Computed values

| formula | space group | system | theory | remark | result |
|---|---|---|---|---|---|
| Al3Y | P63/mmc | interstitial C next to a vacancy of Y | LAK + defect scattering theory | not checked against measurements; probably only metastable against splitting into two defects; another form has nearly the same energy | direction-averaged residual resistivity per atomic percent in the dilute limit 49.6 μΩ cm per at.% |
| Ag (silver) | Fm-3m | interstitial nitrogen neighboring a monovacancy | PBEsol + defect scattering theory | - | specific residual resistivity (dilute limit) 10.3 μΩ cm per at.% |
| Al3Ti | I4/mmm | interstitial C next to a vacancy of Al, vacancy on the 4d Al site, D022 structure | RPBE + defect scattering theory | not checked against measurements | direction-averaged residual resistivity per atomic percent in the dilute limit 25.0 μΩ cm per at.% |
| ScSi (scandium monosilicide) | Cmcm | interstitial carbon neighboring a scandium-site vacancy, in a hole beside the vacant site | RPBE + defect scattering theory | not checked against measurements; probably only metastable against splitting into two defects | direction-averaged residual resistivity per atomic percent in the dilute limit 67.2 μΩ cm per at.% |
| CuAl | C2/m | Cl at a vacancy of Cu near Cu on Al's site, one Al(2d) atom replaced, β of 125° | LAK + defect scattering theory | not checked against measurements | direction-averaged residual resistivity per atomic percent in the dilute limit 27.6 μΩ cm per at.% |
| TiSi2 (titanium disilicide) | Cmcm | interstitial nitrogen neighboring a silicon-site vacancy, Si vacancy at Wyckoff 4c, nearest Si neighbor at 2.38 Å | RPBE + defect scattering theory | not checked against measurements | direction-averaged residual resistivity per atomic percent in the dilute limit 44.0 μΩ cm per at.% |
| Al5Mo | R-3c | interstitial oxygen neighboring an aluminum-site vacancy, vacancy at the Al 18e Wyckoff position | r2SCAN + defect scattering theory | not checked against measurements | direction-averaged residual resistivity per atomic percent in the dilute limit 31.2 μΩ cm per at.%; specific residual resistivity along the a axis (dilute limit) 34.8 μΩ cm per at.%; dilute-limit defect resistivity per at.% for current along c 24.1 μΩ cm per at.% |
| LiAl (lithium aluminide) | Fd-3m | rearranged defect that replaces one Al with C | r2SCAN + defect scattering theory | not checked against measurements; may depend on the cell's size | specific residual resistivity (dilute limit) 305 μΩ cm per at.% |